Calculated properties

Crystal  Space group  System  Functional  Remark  Result  observed
Zr3Ag  Pm-3n  Pd substituting for Ag, 25% Pd  rev-vdW-DF2  -  density of states within about 0.4 eV of the Fermi energy 1.180 states/eV per atom  -
Sn2TaS4Se2  C2/m  -  rVV10  -  density of states within about 0.4 eV of the Fermi energy 0.306 states/eV per atom  -
D03 GaFe3  -  -  rMS-RPBEl  -  density of states within about 0.4 eV of the Fermi energy 0.868 states/eV per atom; spin polarization around the Fermi energy -51.96 %; largest single-site spin moment (m_max) 2.448 μB  ordered moment 1.5 μB (for Fe, 298 K, site A)
Hf3ZrIn3  P63/m  -  DFT-PBEsol  -  density of states within about 0.4 eV of the Fermi energy 0.719 states/eV per atom  -
Y8Si5As  I-4  -  r²SCAN+SOC  -  density of states within about 0.4 eV of the Fermi energy 0.580 states/eV per atom  -
NbMo2TiS8  Imm2  neutral S-site vacancy (V_S) (site 3 of 4), 24-atom simulation cell  r²SCAN+D3(BJ)  -  density of states within about 0.4 eV of the Fermi energy 0.287 states/eV per atom; spin polarization around the Fermi energy 18.54 %; net magnetic moment of the simulation cell (spin only) 2.164 μB; largest single-site spin moment (m_max) 0.410 μB  -
Ga4Ni4RuFe3Mn4  P-43m  -  hybrid DFT (HSE06)  -  density of states within about 0.4 eV of the Fermi energy 0.319 states/eV per atom; spin polarization around the Fermi energy -33.09 %; largest single-site spin moment (m_max) 4.028 μB  -
Al6PtRh5  C2/m  -  DFT (LDA)  -  density of states within about 0.4 eV of the Fermi energy 0.339 states/eV per atom  -
AlW2Ti2C3  P6_3mc  -  optB86b-vdW  -  density of states within about 0.4 eV of the Fermi energy 0.292 states/eV per atom  -
AgCo2Sc5  Fmmm  neutral Ag-site vacancy (V_Ag), 32-atom simulation cell  hybrid DFT (HSE06)  -  density of states within about 0.4 eV of the Fermi energy 0.729 states/eV per atom  -
In3RhMg12  P4/mmm  Tl atom occupying an In lattice site (Tl_In) (site 2 of 2), sublattice concentration 1/6  DFT-PBEsol  -  density of states within about 0.4 eV of the Fermi energy 0.436 states/eV per atom  -
Zn2Sc  P-62m  -  DFT (r2SCAN)  -  density of states within about 0.4 eV of the Fermi energy 0.489 states/eV per atom  -
Sn3AgNi12  P4/mmm  -  DFT-PBEsol  -  density of states within about 0.4 eV of the Fermi energy 1.101 states/eV per atom; spin polarization around the Fermi energy -20.20 %; isotropic shear modulus μ (Hill approximation) 77.06 GPa; polycrystalline Young's modulus (Hill) 203.6 GPa; second-order elastic constant C11 254.1 GPa; second-order elastic constant C12 158.6 GPa  -
Y8SiSe3S4  R-3m  neutral Y self-interstitial (Y_i), 32-atom simulation cell  DFT (r2SCAN)  -  density of states within about 0.4 eV of the Fermi energy 0.417 states/eV per atom  -
NiPd2Te6  P-31m  neutral Te-site vacancy (V_Te), 27-atom simulation cell  r²SCAN+SOC  -  density of states within about 0.4 eV of the Fermi energy 0.502 states/eV per atom  -
Al2CuAg  P3m1  -  hybrid DFT (HSE06)  -  density of states within about 0.4 eV of the Fermi energy 0.245 states/eV per atom  -
Al5PdZr  P4/mmm  -  vdW-DF3-opt1  -  density of states within about 0.4 eV of the Fermi energy 0.392 states/eV per atom  -
Au2Nb  P6/mmm  -  optB86b-vdW  -  density of states within about 0.4 eV of the Fermi energy 0.383 states/eV per atom  -
MoNi2Si3  R3m  -  SCAN+rVV10  -  density of states within about 0.4 eV of the Fermi energy 0.442 states/eV per atom  -
SnSc2Mg  P4/mmm  Cd atom occupying a Sn lattice site (Cd_Sn), sublattice concentration 1/8  r²SCAN+SOC  -  density of states within about 0.4 eV of the Fermi energy 0.890 states/eV per atom  -
ZnIr3Ru2  P4/mmm  -  DFT (LDA)  -  density of states within about 0.4 eV of the Fermi energy 0.783 states/eV per atom  -
Al8MgSr3  R3m  neutral Mg-site vacancy (V_Mg), 48-atom simulation cell  TM  -  density of states within about 0.4 eV of the Fermi energy 0.534 states/eV per atom  -
Ti6Ge2Si  P31m  As atom occupying a Si lattice site (As_Si), sublattice concentration 1/6  DFT (LDA)  -  density of states within about 0.4 eV of the Fermi energy 0.719 states/eV per atom  -
Hf5Te4  I4/m  Sb atom occupying a Hf lattice site (Sb_Hf) (12-fold site), sublattice concentration 1/15  SOGGA  -  density of states within about 0.4 eV of the Fermi energy 0.507 states/eV per atom  -
MnHf2B2  P4/mbm  -  optB88-vdW  -  density of states within about 0.4 eV of the Fermi energy 0.431 states/eV per atom  -
ordered Sn0.25Ge0.75  Cm  Bi atom occupying a Ge lattice site (Bi_Ge) (site 10 of 12), sublattice concentration 1/36  DFT (r2SCAN)  -  density of states within about 0.4 eV of the Fermi energy 0.115 states/eV per atom  -
Cu2RhBa  R3m  neutral Rh on the Cu site (Rh_Cu) (site 2 of 2), 32-atom simulation cell  hybrid DFT (HSE06)  doubtful: the average over energy may be far from the value at the Fermi level itself, and can even change the other way  density of states within about 0.4 eV of the Fermi energy 0.381 states/eV per atom  -
SrFe2PAs  I4mm  -  DFT (LDA)  -  density of states within about 0.4 eV of the Fermi energy 0.678 states/eV per atom  -
RuCoCr6  Pm-3  -  optB88-vdW  -  density of states within about 0.4 eV of the Fermi energy 1.369 states/eV per atom  -
calcium disilicide  I4_1/amd  -  mBEEF  -  density of states within about 0.4 eV of the Fermi energy 0.259 states/eV per atom  -
CrV2S6  P-1  -  DFT (LDA)  -  density of states within about 0.4 eV of the Fermi energy 0.574 states/eV per atom; spin polarization around the Fermi energy -9.43 %; largest single-site spin moment (m_max) 1.999 μB  -
Heusler GaCo2Fe  -  Pb atom occupying a Co lattice site (Pb_Co), sublattice concentration 1/16  DFT-PBEsol  -  density of states within about 0.4 eV of the Fermi energy 0.648 states/eV per atom; spin polarization around the Fermi energy -38.36 %; net magnetic moment of the simulation cell (spin only) 40.3 μB; largest single-site spin moment (m_max) 2.811 μB  -